Simulation summary

When ordered Ta₀.₅Nb₀.₅C (C2/m) is calculated with DFT (PBEsol), the atomic volume is 11 Å3/atom.

When ZrTi₂GeO₈ (P2) is calculated with DFT-LDA, the atomic volume is 12 Å3/atom.

We ran DFT (PBE) on TiRu₂IrO₈ (titanium ruthenium iridium oxide) (Pmmm) (on the lattice of HfRu2IrO8) and found that its magnetic moment per atom is 0.0 μB/atom.

When CdZnS2 (P3m1) (-4.5% biaxial strain in the (0001) plane, other dimensions held) is calculated with Stillinger-Weber (force field), the strain energy per atom is 51.69 meV/atom and the average in-plane stress (tensile positive) is -8.641 GPa.